First-principles data

Formula	Method	Remark	Result
lone Ga atom on a substrate-free pristine 1T-HfSe2 single layer	RPBE on r²SCAN+rVV10 geometries	not checked against measurements; may not be converged	barrier to pass through the sheet from where it lands 3.41 eV
one ruthenium atom on an unsupported 1H-MoS2 monolayer with two neighbouring columns of sulfur removed	HSE06+rVV10 on r²SCAN+rVV10 geometries	not checked against measurements; assumes that the spin changes freely; leaving the opening costs more	barrier to pass through the sheet from where it lands 1.35 eV
Bi adatom on freestanding h-BN (monolayer) with a four-atom pore, made by removing one N and its three neighbours, with each of the 6 rim atoms capped by a single H	r²SCAN+rVV10	not checked against measurements; assumes that the spin changes freely	barrier to pass through the sheet from where it lands 2.73 eV
one Ni atom on defective free-standing monolayer 1H-MoS2 (a single V_S in the upper face) under 6% biaxial tension	HSE06+rVV10 on r²SCAN+rVV10 geometries	not checked against measurements; assumes that the spin changes freely; this method shows no barrier at that structure	barrier to pass through the sheet from where it lands (from below) -0.09 eV
one Ca atom on free-standing graphene with a 21.8° tilt boundary of pentagons and heptagons	RPBE on r²SCAN+rVV10 geometries	not checked against measurements	barrier to pass through the sheet from where it lands 9.05 eV
single Sb atom on freestanding monolayer 1H-WSe2 with one W and its six coordinating Se atoms removed	r²SCAN+rVV10	not checked against measurements; the empty opening is metastable; the atom falls into the opening, which then holds it; leaving the opening costs more	barrier to pass through the sheet from where it lands 0.00 eV
one tantalum atom on an unsupported 1H-WS2 monolayer with two neighbouring columns of sulfur removed	RPBE on r²SCAN+rVV10 geometries	not checked against measurements; leaving the opening costs more	barrier to pass through the sheet from where it lands 2.71 eV
Li adatom on free-standing 1H-phase MoS2 monolayer with three missing S columns about a single ring	HSE06+rVV10 on r²SCAN+rVV10 geometries	not checked against measurements	barrier to pass through the sheet from where it lands 2.49 eV